DFT results

Crystal	Functional	Remark	Result
non-crystalline germanium-silicon-arsenic-selenium (18 at.% Ge, 11 at.% Si, 27 at.% As and 44 at.% Se)	HSE06 hybrid DFT	a learned potential made the glass	calculated E_g excluding tail states 2.03 eV
non-crystalline Si₂₆.₃Al₈.₈B₄.₈O₃₄.₉N₂₅.₃	r²SCAN+rVV10	a learned potential made the glass	mass density (ρ) 2.616 g/cm3; modulus of elasticity in tension 131 GPa; mean coordination of the cations 3.90; average nearest-neighbor bond length 1.691 Å; formation energy -2.08 eV per atom
non-crystalline tin-germanium-selenium (5 at.% Sn, 38 at.% Ge and 57 at.% Se)	r²SCAN+rVV10	a learned potential made the glass	mass density (ρ) 4.687 g/cm3; modulus of elasticity in tension 23.2 GPa; average CN 2.81; average nearest-neighbor bond length 2.473 Å; formation energy -0.189 eV per atom
non-crystalline Zn-In-Sn-W-O (cation ratio Zn:In:Sn:W = 45:21:18:16)	r2SCAN meta-GGA	a learned potential made the glass	DC dielectric constant 16.5